Simulation summary

alpha-Si3N4 [P31c], S substituting for N (site 2 of 4), 1 in 16 | PBE+D3 (remark: doubtful: the moment doesn't fit the electron count, so bands are partly filled on this k-mesh) | net spin moment of the cell 0.888 μB | largest spin moment on one atom 0.037 μB
trigonal AlScN2 [P3m1], carbon at the nitrogen position (site 3 of 6), 1 of 18 replaced | DFT-PBE | net spin moment of the cell 1 μB | largest spin moment on one atom 0.317 μB
Mo2Se3Te [P3m1], Sb substituting for Te, 1 in 4 | DFT (r2SCAN) (remark: doubtful: the moment doesn't fit the electron count, so bands are partly filled on this k-mesh) | net spin moment of the cell 0.625 μB | largest spin moment on one atom 0.094 μB
tetragonal RbBr [P4/mmm], selenium at the bromine position, biaxial ε∥ = +1% on (001), 12.5% Se | WC | net spin moment of the cell 1 μB | largest spin moment on one atom 0.798 μB
spinel Ga2MnO4, neutral vacancy on the gallium sublattice, 28-site supercell | DFT-PBE (remark: doubtful) | net spin moment of the cell 0.002 μB | largest spin moment on one atom 3.819 μB
rhombohedral SnCdF6 [R-3], gallium at the tin position, +3% biaxial strain in the (0001) plane, 1/4 doping | DFT-PBE | net spin moment of the cell 1 μB | largest spin moment on one atom 0.142 μB
wurtzite GaN [P63mc], W substituting for Ga, under +0.75% of biaxial strain in the (0001) plane, 1 in 18 | DFT-PBEsol (remark: doubtful: the moment doesn't fit the electron count, so bands are partly filled on this k-mesh) | net spin moment of the cell 1.962 μB | largest spin moment on one atom 1.169 μB
orthorhombic Au3AgCs4O4 [Fmm2], lead at the gold position (site 1 of 2), 1 of 9 replaced | DFT (r2SCAN) | net spin moment of the cell 1 μB | largest spin moment on one atom 0.049 μB
monoclinic Ge3Si3N8 [Pm], gallium at the germanium position (site 2 of 3), 1 of 6 replaced | DFT-PBEsol (remark: doubtful) | net spin moment of the cell 0.000 μB | largest spin moment on one atom 0.000 μB
HfGeTi2O8 [P3], N substituting for O (next to 1 Hf and 1 Ti), 12.5% N | PBEsol+U | net spin moment of the cell 1 μB | largest spin moment on one atom 0.524 μB
orthorhombic InSc4Y3N8 [Pmmm], neutral vacancy on the yttrium sublattice (site 2 of 3), 32-site supercell | DFT (LDA) (remark: doubtful: the moment doesn't fit the electron count, so bands are partly filled on this k-mesh) | net spin moment of the cell 0.513 μB | largest spin moment on one atom 0.059 μB
rocksalt NaF [Fm-3m], lead at the sodium position, 1 of 16 replaced | DFT-PBE | net spin moment of the cell 1 μB | largest spin moment on one atom 0.118 μB
monoclinic Ga4ScYN6 [Cm], zinc at the gallium position (site 2 of 2), 25% Zn substitution | DFT-PBEsol | net spin moment of the cell 0.925 μB | largest spin moment on one atom 0.194 μB
GeBiSbTe4, neutral vacancy on the germanium sublattice in a sheet, 28-site supercell | DFT-PBEsol (remark: doubtful) | net spin moment of the cell 0.003 μB
Sn2GeSiO8 [Imm2], Bi substituting for Sn (site 2 of 2), 16.7% Bi | DFT (r2SCAN) (remark: doubtful) | net spin moment of the cell 0.496 μB | largest spin moment on one atom 0.111 μB
mullite-type Al4Bi2O9, nitrogen at the oxygen position (site 4 of 4), 1 of 18 replaced | DFT-PBEsol | net spin moment of the cell 1 μB | largest spin moment on one atom 0.542 μB